Crystal; Space group; Theory; Excess of the least direct gap over the band gap by DD-r2SCANH [eV]
CdZn4S5; Cmc21; DD-r²SCANH with spin-orbit coupling; 0.00
RbNaS2O7; P-1; DD-r²SCANH with spin-orbit coupling; 0.03
MgZn4S5; Cmc21; DD-r²SCANH with spin-orbit coupling; 0.00
Ca4Bi2O; I4/mmm; DD-r²SCANH with spin-orbit coupling; 0.33
Ca3MoO6; R-3; DD-r²SCANH with spin-orbit coupling; 0.00
In2TeSe2; Cc; DD-r²SCANH with spin-orbit coupling; 0.00
CaFe2O4-type SrIn2O4; -; DD-r²SCANH with spin-orbit coupling; 0.06
Mg3In2Se6; R-3m; DD-r²SCANH with spin-orbit coupling; 0.00
beta-NaFeO2-type MgSiN2; -; DD-r²SCANH; 0.45
Ag2CdGeS4; Pmn21; DD-r²SCANH with spin-orbit coupling; 0.00
Sc2Ti2O7; Fd-3m; DD-r²SCANH; 0.02
CaCu2O4; I41/a; DD-r²SCANH with spin-orbit coupling; 0.05